First-principles data

Within HSE, the pyrite-type plumbic oxide(110) surface (t_film = 5.7 Å) is found to have an electron affinity of 6.44 eV.

Within GGA-PBEsol, PbGeTeO₆ (P312) is found to have a bulk modulus of 110 GPa.

the Mg₂ZrIr₃(010) surface (Cmmm) (t_film = 13.4 Å) was studied in LDA, where its work function equals 4.71 eV.

Within r2SCAN+D3(BJ), Cu₆NbO₈ (Fm3̄m) is found to have a density of states within about 0.4 eV of the Fermi level of 0.474 states/eV per atom.

Within SCAN, Ni₈B₃C (P422) (remark: doubtful: it includes the strain energy of another functional's geometry) is found to have an energy of mixing from Ni2B and Ni2C in the I4/mcm structure of -0.755 meV/atom.

Within r2SCAN+SOC, Cr2Ru (Fd-3m) is found to have a density of states within about 0.4 eV of the Fermi level of 0.798 states/eV per atom.

Within r2SCAN+SOC, a neutral Ga vacancy (site 1 of 4) in Y2ScGa9 (P4/mmm) (24-atom cell, from the pure elements) (remark: doubtful: it includes the strain energy of another functional's geometry) is found to have a formation energy of 0.90 eV.

Within r²SCAN, Cs₂MnCl₆ (Fm3̄m) is found to have a volume of 30.2 Å³/atom.

Within LDA, the (010) surface of BiGaSe3 (P21/m) (3.9 Å film) is found to have an ionization potential of 5.86 eV.

Within r²SCAN, LaY₂ScP₄ (P2/m) is found to have a density of states within about 0.4 eV of the Fermi level of 0.091 states/eV per atom.

Within HSE, the (101) surface of B11 TiAg (P4/nmm) (10.8 Å film) (remark: doubtful) is found to have a density of states within about 0.2 eV of the Fermi level of 0.450 states/eV per atom.

Ag3LaGa2O6 (C2/m) was studied in GGA-PBEsol (remark: doubtful), where its mean electronic relative permittivity equals 6.174 and its long-wavelength refractive index (mean over directions) equals 2.485.

Ca₃W₂N₆ (I4/mmm) was studied in r2SCAN+SOC (remark: doubtful: it includes the strain energy of another functional's geometry), where its formation energy equals -1.09 eV/atom.

ordered GaSe₀.₇₅S₀.₂₅ (C2/m) was studied in HSE06+D3(BJ), where its computed smallest direct gap equals 2.033 eV and its hole mass (harmonic mean over directions) equals 0.367 m_e.

the Ba₂YO₃F(100) surface (P4/nmm) (t_film = 8.7 Å) was studied in r2SCAN+D3(BJ), where its computed smallest direct gap equals 3.155 eV.

the Sc₄FeTe(001) surface (C2/c) (t_film = 10.1 Å) was studied in optB88-vdW (remark: doubtful: it includes the strain energy of another functional's geometry), where its surface energy equals 1.47 J/m2.

Within LDA, Al₆PAs₅ (C2) is found to have a computed band gap of 1.27 eV.

A boron-for-carbon substitution (BC) in HgFeC₄N₄S₄ (I4̄) (25% B doping) was studied in PBEsol+DMFT, where its largest lasting moment of a d shell in the paramagnet equals 4.529 μB and its largest instantaneous moment of a d shell equals 4.577 μB.

Within HSE, the FePt₂Ga(100) surface (I4/mmm) (t_film = 5.8 Å) (remark: doubtful: it includes the strain energy of another functional's geometry) is found to have a surface energy of 1.79 J/m2.

Ag₂HgGeTe₄ (I4̄2m) was studied in PET-OMAD-S+D3(BJ) (machine-learned potential), where its formation energy equals 0.05 eV/atom.

the LaYBi(100) surface (I4/mmm) (t_film = 8.9 Å) was studied in GGA-PBEsol, where its surface energy equals 0.97 J/m2.

Within DD-RSH-CAM, BaInGaO₄ (Imma) is found to have a computed band gap of 3.92 eV.

Within r²SCAN, a bismuth-for-arsenic substitution (BiAs) in chalcopyrite zinc germanium diarsenide (substituted fraction x = 1/16) is found to have a lattice constant a of 5.721 Å, a lattice constant c of 11.26 Å, a mean distance from the doped site to its 4 nearest neighbours of 2.654 Å and a change in volume per atom of 2.194 %.

Within r2SCAN+rVV10, a nickel-for-zinc substitution (NiZn) in CoPtZn₂ (P4/mmm) (substituted fraction x = 1/16) is found to have a substitution energy of 0.48 eV.